Computed values

Task: estimate the GGA-PBE result for In4GaAl2P7 (R3m) (-1.5% uniaxial strain along [11-20]).
Answer: lattice constant c 70.23 Å, D_calc 3.988 g/cc, average nearest-neighbor distance 2.451 Å, minimum distance from P to its nearest neighbors 2.369 Å, longest center-to-vertex distance in the P coordination polyhedron 2.582 Å and mean transverse strain ε_trans 0.377 %

Q: What does vdW-DF-C09 give for VSiCSn (R3m)?
A: The net spin moment is 0.36 μB per atom.